First-principles data

Crystal  Space group  Case  measured  Theory  Remark  Result
Nb2AgC  P63/mmc  -  -  MS-PBEl  -  N(E) within ~0.2 eV of E_F 0.520 states/eV per atom
rhombohedral KO3At  R3c, no. 161  -  -  HSE06  -  formation energy per atom -0.92 eV/atom
tetragonal ScCoRhSi2 (scandium cobalt rhodium silicide)  I-4m2, no. 119  -  -  HSE06  -  lowest optical phonon frequency at Γ (imaginary shown as negative) 169.2 cm⁻¹
rhombohedral AgAlS2 (silver aluminum sulfide)  R-3m, no. 166  -3.6% strain along the [1-100] axis, no transverse cell relaxation  -  HSE06  -  mean nearest-neighbour (NN) spacing 2.355 Å; shortest center-to-vertex distance in the S coordination polyhedron 2.353 Å; d_max from S to its first coordination shell 2.393 Å
hexagonal NaZnSb (sodium zinc antimonide)  P6_3/mmc, no. 194  -  -  PET-MAD-S 1.6 (machine-learned potential)  -  formation energy per atom -0.42 eV/atom
SiSn  Pmma  -  -  r2SCAN  -  lattice parameter a 4.182 Å; b-axis length 4.257 Å; c-axis length 6.056 Å; crystal density 4.522 g/cm3; mean nearest-neighbour (NN) spacing 2.521 Å; shortest center-to-vertex distance in the Si coordination polyhedron 2.441 Å
BaCu2Ga  C2/m  -  -  LDA  doubtful  N(E) within ~0.4 eV of E_F 0.610 states/eV per atom
monoclinic BaAgAuSiSe4  C2, no. 5  -  -  r2SCAN  -  formation energy per atom -0.90 eV/atom
rhombohedral In6Si5 (indium silicide)  R-3c, no. 167  -  -  PET-MAD-S 1.6 (machine-learned potential)  without LO-TO splitting  ω_max(Γ) 407 cm⁻¹
Mg2CdP2  P3m1  -  -  PBEsol  -  lowest optical phonon frequency at Γ (imaginary shown as negative) 113.1 cm⁻¹
cubic Mg-Ti-Rh-Ga compound MgTiRhGa  F-43m, no. 216  -  -  HSE06  -  calculated smallest valence-to-conduction band gap at the same k-point 1.839 eV
monoclinic CsKAuP (cesium potassium gold phosphide)  P2_1/m, no. 11  -  -  DD-PBE0  -  calculated VBM–CBM gap 1.68 eV
cubic Mg-Ti-Pt-Zn compound MgTiPtZn  F-43m, no. 216  -  -  PET-OMat-S (machine-learned potential)  -  mean atomic volume 15.9 Å3/atom
rhombohedral Sc3GaAlN5 (scandium gallium aluminum nitride)  R3m, no. 160  uniaxial strain ε = -1.5% along [0001]  -  r2SCAN  -  lattice parameter a 3.324 Å; c-axis length 40.48 Å; crystal density 3.880 g/cm3; mean nearest-neighbour (NN) spacing 1.994 Å; shortest center-to-vertex distance in the N coordination polyhedron 1.872 Å; d_max from N to its first coordination shell 2.101 Å
Au6LiAg  Cmmm  -  -  BEEF-vdW  -  N(E) within ~0.2 eV of E_F 0.303 states/eV per atom
VBrCl  P3m1  -  -  PBEsol+SOC  not the ground state  total magnetic moment per atom 1.00 Bohr magnetons per atom
orthorhombic Au-Pt compound AuPt3  Pmmm, no. 47  -  -  HSE06  -  calculated VBM–CBM gap 0.00 eV
tetragonal TmSc2O4I  P4/mmm, no. 123  -  -  PBEsol  -  formation energy per atom -3.05 eV/atom
Ag5BrI4  I4/mmm  -1% biaxial strain in the (110) plane  -  HSE06  -  calculated smallest valence-to-conduction band gap at the same k-point 3.202 eV
K3LuBr6  R3  -  -  PBEsol  -  single-crystal elastic constant C33 14.63 GPa; single-crystal elastic constant C44 6.63 GPa; Poisson's ratio ν_H in the Hill approximation 0.344; polycrystalline longitudinal sound velocity 2.425 km s⁻¹; shear sound speed (polycrystalline) 1.182 km s⁻¹; Debye temperature from elastic constants 119.1 K
wurtzite CdSe  P63mc  -  band gap 1.7 eV (300 K)  GW (G0W0 from PBE)  -  calculated VBM–CBM gap 1.22 eV
tetragonal Zr-Ag-Ga compound ZrAg2Ga  I4/mmm, no. 139  -  -  OFR2  -  mean atomic volume 17.7 Å3/atom
CdZnS2  I-42d  -  -  PET-OMAD-S (machine-learned potential)  -  formation energy per atom -0.73 eV/atom
tetragonal AgHg2BSe4  I-4, no. 82  +1.6% (001) biaxial strain, out-of-plane dimension fixed  -  r2SCAN  -  mean nearest-neighbour (NN) spacing 2.324 Å; shortest center-to-vertex distance in the Hg coordination polyhedron 2.701 Å; d_max from Hg to its first coordination shell 2.774 Å